crystal & space group & case & theory & remark & result \\
\hline
cubic CuTi$_{3}$ & Pm$\bar{3}$m & vanadium-on-titanium substitution, 1 in 24 & AM05 & - & D(E) averaged from about 0.4 eV below to about 0.4 eV above E$_{F}$ 1.466 states/eV per atom \\
tetragonal Au$_{4}$SrAs$_{2}$ & P4$_{2}$/mnm & - & DFT-r2SCAN & - & D(E) averaged from about 0.4 eV below to about 0.4 eV above E$_{F}$ 0.255 states/eV per atom \\
triclinic In$_{6}$Au$_{5}$Sb$_{4}$ & P1 & neutral vacant gold site (Va$_{Au}$) (site 5 of 5), 30-atom cell & HSE12s & - & D(E) averaged from about 0.4 eV below to about 0.4 eV above E$_{F}$ 0.346 states/eV per atom \\
tetragonal Ni$_{12}$PtFe$_{2}$Mn & I4/mmm & - & r2SCAN+rVV10 & - & D(E) averaged from about 0.4 eV below to about 0.4 eV above E$_{F}$ 0.721 states/eV per atom; spin polarisation in the vicinity of the Fermi level -57.77 %; largest on-site spin moment 3.779 μ_B \\
tetragonal Ga$_{4}$AgAu$_{3}$Y$_{2}$ & P$\bar{4}$m2 & neutral vacant gold site (Va$_{Au}$) (5-fold site), 30-atom cell & DFT-r2SCAN & - & D(E) averaged from about 0.4 eV below to about 0.4 eV above E$_{F}$ 0.455 states/eV per atom \\
orthorhombic Sn$_{4}$PtIrSr$_{2}$ & Amm2 & - & HISS+SOC & - & D(E) averaged from about 0.4 eV below to about 0.4 eV above E$_{F}$ 0.298 states/eV per atom \\
tetragonal Nb$_{2}$Ti$_{3}$C$_{2}$N$_{3}$ & I4/mmm & boron-on-nitrogen substitution (B$_{N}$) (next to 2 Nb and 4 Ti), 1 in 15 & vdW-DF2 & - & D(E) averaged from about 0.4 eV below to about 0.4 eV above E$_{F}$ 0.402 states/eV per atom \\
hexagonal GaAgSc & P$\bar{6}$m2 & neutral silver-on-gallium antisite defect (Ag$_{Ga}$), 36-atom cell & DFT-HSE06 & - & D(E) averaged from about 0.4 eV below to about 0.4 eV above E$_{F}$ 0.439 states/eV per atom \\
Fe2Pt4Ni3 & C2/m & neutral Fe vacancy, 36-atom cell & DFT-PBEsol & - & D(E) averaged from about 0.4 eV below to about 0.4 eV above E$_{F}$ 1.115 states/eV per atom; spin polarisation in the vicinity of the Fermi level -32.95 %; total spin magnetic moment of the cell 33.8 μ_B; largest on-site spin moment 3.052 μ_B \\
Ta7Mo & P2/m & - & r2SCAN+SOC & - & D(E) averaged from about 0.4 eV below to about 0.4 eV above E$_{F}$ 1.162 states/eV per atom \\
rhombohedral ZrSrPI & R3m & sodium-on-strontium substitution (Na$_{Sr}$), 1 in 7 & optB88-vdW & doubtful: the average over energy may be far from the value at the Fermi level itself, and can even change the other way & D(E) averaged from about 0.4 eV below to about 0.4 eV above E$_{F}$ 0.550 states/eV per atom \\
orthorhombic Ga$_{2}$NiBa & Cmcm & copper-on-nickel substitution (Cu$_{Ni}$), 1 in 8 & DFT-r2SCAN & - & D(E) averaged from about 0.4 eV below to about 0.4 eV above E$_{F}$ 0.526 states/eV per atom \\
orthorhombic Nb$_{13}$Ti$_{3}$ & Amm2 & scandium-on-titanium substitution (Sc$_{Ti}$) (next to 12 Nb and 2 Ti), 1 in 6 & DFT-r2SCAN & - & D(E) averaged from about 0.4 eV below to about 0.4 eV above E$_{F}$ 1.400 states/eV per atom \\
trigonal NiPd$_{2}$Te$_{6}$ & P$\bar{3}$1m & neutral vacant palladium site (Va$_{Pd}$), 27-atom cell & DFT-HSE06 & - & D(E) averaged from about 0.4 eV below to about 0.4 eV above E$_{F}$ 0.403 states/eV per atom \\
tetragonal GaIr$_{5}$Mg$_{2}$B$_{2}$ & P4/mbm & cobalt-on-iridium substitution (Co$_{Ir}$) (4-fold site), 1 in 20 & DFT-HSE06 & doubtful & D(E) averaged from about 0.4 eV below to about 0.4 eV above E$_{F}$ 0.202 states/eV per atom \\
ScHfSb & P4/nmm & - & r2SCAN+SOC & - & D(E) averaged from about 0.4 eV below to about 0.4 eV above E$_{F}$ 0.749 states/eV per atom \\
tetragonal cupric oxide (CuO) & P4$_{2}$/mmc & silicon-on-oxygen substitution (Si$_{O}$), 1 in 16 & DFT-r2SCAN & - & D(E) averaged from about 0.4 eV below to about 0.4 eV above E$_{F}$ 0.508 states/eV per atom \\
trigonal PdScP & P31m & - & DFT-r2SCAN & doubtful: the average over energy may be far from the value at the Fermi level itself, and can even change the other way & D(E) averaged from about 0.4 eV below to about 0.4 eV above E$_{F}$ 0.204 states/eV per atom \\
monoclinic Al$_{4}$Au$_{2}$PtAg & P2$_{1}$ & - & DFT (LDA) & - & D(E) averaged from about 0.4 eV below to about 0.4 eV above E$_{F}$ 0.187 states/eV per atom \\
tetragonal In$_{2}$AgAu$_{9}$ & P4/mmm & neutral silver self-interstitial (Ag$_{i}$), 24-atom cell & DFT-HSE06 & doubtful & D(E) averaged from about 0.4 eV below to about 0.4 eV above E$_{F}$ 0.253 states/eV per atom \\
Ti2VC3 & I4/mmm & - & r2SCAN+rVV10 & - & D(E) averaged from about 0.4 eV below to about 0.4 eV above E$_{F}$ 0.344 states/eV per atom \\
Ta3Ni2 & I4/mmm & neutral Ta vacancy (14-fold site), 25-atom cell & DFT-HSE06 & - & D(E) averaged from about 0.4 eV below to about 0.4 eV above E$_{F}$ 0.568 states/eV per atom \\
tetragonal Zn$_{3}$Ru & I4/mmm & - & DFT-r2SCAN & - & D(E) averaged from about 0.4 eV below to about 0.4 eV above E$_{F}$ 0.419 states/eV per atom \\
Sr2Pt3AgSb4 & C222 & - & DFT-PBEsol & - & D(E) averaged from about 0.4 eV below to about 0.4 eV above E$_{F}$ 0.366 states/eV per atom \\
CsCl-type ruthenium monosilicide & Pm$\bar{3}$m & gold-on-silicon substitution (Au$_{Si}$), 1 in 16 & r2SCAN+SOC & - & D(E) averaged from about 0.4 eV below to about 0.4 eV above E$_{F}$ 0.222 states/eV per atom \\
triclinic Sn$_{3}$Ge$_{4}$ & P$\bar{1}$ & - & DFT (LDA) & - & D(E) averaged from about 0.4 eV below to about 0.4 eV above E$_{F}$ 0.080 states/eV per atom \\
tetragonal GaPd$_{2}$LaMg & I$\bar{4}$m2 & - & DFT-HSE06 & - & D(E) averaged from about 0.4 eV below to about 0.4 eV above E$_{F}$ 0.477 states/eV per atom \\
Hf3Ni4As4 & P1 & - & DFT-r2SCAN & - & D(E) averaged from about 0.4 eV below to about 0.4 eV above E$_{F}$ 0.318 states/eV per atom \\
tetragonal Ga$_{4}$Ca & I4/mmm & sodium-on-calcium substitution (Na$_{Ca}$), 1 in 9 & DFT-r2SCAN & doubtful & D(E) averaged from about 0.4 eV below to about 0.4 eV above E$_{F}$ 0.229 states/eV per atom \\
tetragonal GaAuZr$_{4}$ & P4/mcc & - & BEEF-vdW & - & D(E) averaged from about 0.4 eV below to about 0.4 eV above E$_{F}$ 1.220 states/eV per atom \\
Ba4Ag3Cu & Pmm2 & neutral Ba vacancy (next to 7 Ag), 32-atom cell & DFT-HSE06 & - & D(E) averaged from about 0.4 eV below to about 0.4 eV above E$_{F}$ 0.617 states/eV per atom \\
hexagonal Fe$_{6}$SiSnGe & P$\bar{6}$ & - & WC & - & D(E) averaged from about 0.4 eV below to about 0.4 eV above E$_{F}$ 0.790 states/eV per atom; spin polarisation in the vicinity of the Fermi level -68.09 %; largest on-site spin moment 2.277 μ_B; mixing energy relative to Fe$_{6}$SiGe$_{2}$ and Fe$_{6}$SiSn$_{2}$ in the P$\bar{6}$2m structure 7.174 meV/atom \\